- ordered Si0.5Ge0.5 (P3m1), +0.75% shear strain between [1-100] and [0001]: rSCAN hole effective mass m_h* harmonically averaged over directions 0.166 m₀
- CuAu-ordered InGaP2 (P-4m2): LDA (VWN) calculated band gap 0.72 eV [measured: Ga0.5In0.5P (alloy, F-43m): band gap 1.92 eV (298 K, totally disordered alloy, near 1:1 Ga:In)]
- ordered Ge0.5Si2.5N4 (Pm): GGA-PBE calculated band gap 4.11 eV
- Al1 As3 La2 (P-6m2), on the lattice of Y2AlAs3: GGA-PBEsol average nearest-neighbor distance 2.782 Å, mean distance d_avg of the 6 nearest atoms from the La site 2.920 Å
- Cd1 Se3 Zn2 (P63mc): MACE-MPA-0+D3(BJ) (machine-learned potential) formation energy per atom -0.63 eV atom⁻¹
- CdV2O6 (Fm-3m): GGA-PBEsol (remark: doubtful: it includes the strain energy of another functional's geometry) formation energy per atom -1.90 eV atom⁻¹
- ordered HgS0.5Te0.5 (R3m): r²SCAN DOS near E_F (about ±0.2 eV) 0.063 states/eV per atom
- CaSn2ZnO4 (P4mm): rVV10 cell volume per atom 15.8 Å³ per atom
- PbSi4CGe4 (R3m): r²SCAN volumetric mass density 4.980 g/cm^3, average nearest-neighbor distance 2.294 Å, cell length a 3.857 Å, unit-cell edge length c 48.29 Å, mean distance d_avg of the 4 nearest atoms from the Pb site 2.629 Å
- ordered Sc0.5Ga0.5N (R-3m), on the lattice of ScInN2: GGA-PBE (remark: without LO-TO splitting) maximum zone-center phonon frequency (no LO-TO splitting) 544 1/cm
- ordered HgS0.5Se0.5 (P3m1), -3% biaxial strain in the (0001) plane: DFT-LDA energy relative to the unstrained structure 13.96 meV/atom, direction-averaged in-plane stress σ_ip (positive for tension) -2.668 GPa
- Nb1 O8 Ta2 V1 (Pmmm): DFT-LDA calculated band gap 0.00 eV
- SiBr4 (P21/c), -1.5% uniaxial strain along [001]: DFT-LDA calculated minimum direct energy gap 3.772 eV
- Hf1 S2 Se2 Sn1 (P2/m), +0.5% biaxial strain in the (100) plane: RPBE DOS at E_F 0.123 states/eV per atom
- Br1 Cl1 Li1 Na1 (R3m): GGA-PBE minimum optical phonon frequency ω_min at the Γ point (imaginary modes negative) 78.76 1/cm, ε_∞ (isotropic average) 2.900, long-wavelength refractive index n_∞ averaged over polarisation directions 1.703, signed birefringence (n_ε − n_ω) -0.009
- Cd1 N2 Si1 (P-6m2): PBE+D3(BJ) formation energy per atom 0.98 eV atom⁻¹
- Ge1 O8 Si1 Sn2 (P2/m), +1.5% biaxial strain in the (001) plane: HSE06@PBE calculated band gap 2.73 eV
- RuCo3Si8 (R-3m), -1.2% uniaxial strain along [1-100]: GGA-PBE average Poisson strain 0.437 %
- Au1 Co1 Se4 (P21/c): SCAN DOS near E_F (about ±0.4 eV) 0.473 states/eV per atom
- NaLiSi2 (Imm2), at 6 GPa: GGA-PBE distance from Na to its farthest first-shell neighbor 2.839 Å, volumetric change -24.47 %
- Pt1 Se8 Sn1 Zr2, two-dimensional (2D) nanosheet, +0.8% uniaxial strain along a shortest lattice vector: DFT-LDA cell length a 7.408 Å, unit-cell parameter b 12.75 Å, average nearest-neighbor distance 2.561 Å, thickness between the outermost atoms 3.214 Å, minimum first-shell distance around Pt 2.502 Å, distance from Pt to its farthest first-shell neighbor 2.543 Å
- Cs1 Hf2 O6 Sc1 (Amm2): HSEsol calculated band gap 5.09 eV
- O6 Ru1 Sr2 Zr1 (C2/m): SevenNet-0 (machine-learned potential) Hill-averaged shear modulus G_H 50.80 GPa, aggregate Young's modulus Y (VRH) 137.3 GPa, ν_H 0.351, isotropic aggregate V_P 6.228 km/s, transverse elastic wave velocity in the polycrystal 2.981 km/s, Debye characteristic temperature from elastic data 419.5 K
- La2TaSbO8 (Cm), +1% biaxial strain in the (010) plane: GGA-PBEsol cell length a 14.79 Å, unit-cell parameter b 3.939 Å, unit-cell edge length c 5.650 Å, volumetric mass density 7.151 g/cm^3, average nearest-neighbor distance 2.033 Å, minimum first-shell distance around O 1.897 Å
- lutetium(III) oxide (Lu2O3) (R3m): r²SCAN volumetric mass density 9.325 g/cm^3, average nearest-neighbor distance 2.158 Å, cell length a 3.591 Å, unit-cell edge length c 19.04 Å, average first-shell bond length around the Lu site 2.222 Å [measured: Lu2O3 (bcc, Ia-3): density 9.42 g/cm³]
- Cl1 F6 Na2 Pb1 (Fm-3m): TPSS DOS near E_F (about ±0.2 eV) 0.824 states/eV per atom
- In3GaTe2Se2 (P3m1), -1% biaxial strain in the (0001) plane: PBE+D3(BJ) calculated band gap 0.40 eV
- Al2 La1 O12 Sc5 (Cm), on the lattice of LaY5Al2O12: GGA-PBE calculated minimum direct energy gap 3.745 eV
- CdCoO2 (P-4m2), -1% uniaxial strain along [110]: GGA-PBEsol cell volume per atom 13.4 Å³ per atom
- Sn2SSe (P4/mmm): GGA-PBE Hill-averaged shear modulus G_H 29.78 GPa, aggregate Young's modulus Y (VRH) 74.73 GPa, c11 88.57 GPa, c12 50.36 GPa, c13 13.37 GPa, c33 125.2 GPa
- B1 N2 Sc1 (R3m), on the lattice of InBN2: GGA-PBEsol average nearest-neighbor distance 1.721 Å, mean distance d_avg of the 4 nearest atoms from the Sc site 2.038 Å
- silicon carbide (SiC) (Imm2): HSE06@PBE calculated minimum direct energy gap 1.794 eV [measured: SiC (cubic, F-43m): smallest direct gap 6.0 eV (300 K)]